- ZnHf6Se2 [P-62m, No. 189]: r2SCAN meta-GGA ⟨q_Bader⟩(Hf) 0.80 e, ⟨q_Bader⟩(Zn) -1.46 e, ⟨q_Bader⟩(Se) -1.66 e
- Hf4C3 [R-3m]: r2SCAN meta-GGA ⟨q_Bader⟩(Hf) 1.61 e, ⟨q_Bader⟩(C) -2.15 e
- ZrPaFrTe5 [Pmma, No. 51]: r2SCAN+rVV10 ⟨q_Bader⟩(Fr) 0.79 e, ⟨q_Bader⟩(Pa) 1.86 e, ⟨q_Bader⟩(Zr) 1.57 e, ⟨q_Bader⟩(Te) -0.84 e
- InCo5La12 [Immm, No. 71]: r2SCAN meta-GGA ⟨q_Bader⟩(La) 0.76 e, ⟨q_Bader⟩(Co) -1.46 e, ⟨q_Bader⟩(In) -1.80 e
- Ga2Zn2Mg [I4/mmm, No. 139]: r2SCAN meta-GGA ⟨q_Bader⟩(Mg) 1.57 e, ⟨q_Bader⟩(Zn) -0.63 e, ⟨q_Bader⟩(Ga) -0.16 e
- Zn2CuGeSe4 [I-42m, No. 121]: r2SCAN meta-GGA ⟨q_Bader⟩(Cu) 0.43 e, ⟨q_Bader⟩(Zn) 0.82 e, ⟨q_Bader⟩(Ge) 0.79 e, ⟨q_Bader⟩(Se) -0.71 e
- Cu2Au3Al [Cmmm]: r2SCAN meta-GGA ⟨q_Bader⟩(Cu) 0.34 e, ⟨q_Bader⟩(Au) -0.89 e, ⟨q_Bader⟩(Al) 1.99 e
- Ba3Mn2O8 (barium manganate(V)) [R-3m, No. 166]: r2SCAN+U ⟨q_Bader⟩(Ba) 1.64 e, ⟨q_Bader⟩(Mn) 1.95 e, ⟨q_Bader⟩(O) -1.10 e
- NH4Te2 [I-42m, No. 121]: r2SCAN+rVV10 ⟨q_Bader⟩(N) -1.16 e, ⟨q_Bader⟩(H) 0.47 e, ⟨q_Bader⟩(Te) -0.36 e
- Ag2ZnFeF7 [Imma]: r2SCAN+U ⟨q_Bader⟩(Ag) 0.80 e, ⟨q_Bader⟩(Zn) 1.54 e, ⟨q_Bader⟩(Fe) 2.14 e, ⟨q_Bader⟩(F) -0.76 e
- zircon-type scandium phosphate [I41/amd, No. 141]: r2SCAN meta-GGA ⟨q_Bader⟩(Sc) 2.21 e, ⟨q_Bader⟩(P) 3.89 e, ⟨q_Bader⟩(O) -1.52 e
- BaGd2NiO5 [Immm]: r2SCAN+U ⟨q_Bader⟩(Ba) 1.55 e, ⟨q_Bader⟩(Gd) 2.08 e, ⟨q_Bader⟩(Ni) 1.25 e, ⟨q_Bader⟩(O) -1.39 e
- UO2(IO3)2 [P21/c]: r2SCAN meta-GGA ⟨q_Bader⟩(U) 3.10 e, ⟨q_Bader⟩(I) 2.77 e, ⟨q_Bader⟩(O) -1.08 e
- Ag2ScY [P4/mmm, No. 123]: r2SCAN meta-GGA ⟨q_Bader⟩(Y) 1.58 e, ⟨q_Bader⟩(Sc) 1.54 e, ⟨q_Bader⟩(Ag) -1.56 e
- TlTaSe3 [Pnma]: r2SCAN+rVV10 ⟨q_Bader⟩(Tl) 0.61 e, ⟨q_Bader⟩(Ta) 1.91 e, ⟨q_Bader⟩(Se) -0.84 e
- Zn6Mg6Ca [Immm, No. 71]: r2SCAN meta-GGA ⟨q_Bader⟩(Ca) 1.27 e, ⟨q_Bader⟩(Mg) 1.34 e, ⟨q_Bader⟩(Zn) -1.47 e
- CrK2I4 [I4/mmm, No. 139]: r2SCAN+U+rVV10 ⟨q_Bader⟩(K) 0.86 e, ⟨q_Bader⟩(Cr) 1.10 e, ⟨q_Bader⟩(I) -0.70 e
- Mg4Pd15Cu [P4/mmm]: r2SCAN meta-GGA ⟨q_Bader⟩(Mg) 1.62 e, ⟨q_Bader⟩(Pd) -0.45 e, ⟨q_Bader⟩(Cu) 0.32 e
- ThLiNS [P4/nmm, No. 129]: r2SCAN meta-GGA ⟨q_Bader⟩(Li) 0.87 e, ⟨q_Bader⟩(Th) 2.43 e, ⟨q_Bader⟩(N) -1.71 e, ⟨q_Bader⟩(S) -1.59 e
- Pu2KF8 [C2/m, No. 12]: r2SCAN+U ⟨q_Bader⟩(K) 0.92 e, ⟨q_Bader⟩(Pu) 2.62 e, ⟨q_Bader⟩(F) -0.77 e
- SnGaO2 [R-3m, No. 166]: r2SCAN meta-GGA ⟨q_Bader⟩(Ga) 1.97 e, ⟨q_Bader⟩(Sn) 0.68 e, ⟨q_Bader⟩(O) -1.33 e
- Cu2HfScGe2 [P3m1, No. 156]: r2SCAN meta-GGA ⟨q_Bader⟩(Sc) 1.52 e, ⟨q_Bader⟩(Hf) 1.50 e, ⟨q_Bader⟩(Cu) -0.49 e, ⟨q_Bader⟩(Ge) -1.02 e
- InCuNiTi [F-43m, No. 216]: r2SCAN meta-GGA ⟨q_Bader⟩(Ti) 1.35 e, ⟨q_Bader⟩(Ni) -0.84 e, ⟨q_Bader⟩(Cu) -0.54 e, ⟨q_Bader⟩(In) 0.03 e
- MoAlO4 [Cmmm, No. 65]: r2SCAN+U ⟨q_Bader⟩(Al) 2.60 e, ⟨q_Bader⟩(Mo) 2.71 e, ⟨q_Bader⟩(O) -1.33 e